Computed values

| Compound | Symmetry | System | Theory | Minimum S-C distance [Å] | off-center displacement of S from the vacancy at the nearest ideal W site [Å] |
|---|---|---|---|---|---|
| WC | P-6m2, hexagonal | V_W–S complex, S at a site neighboring 2 C | r²SCAN | 1.83 | 0.61 |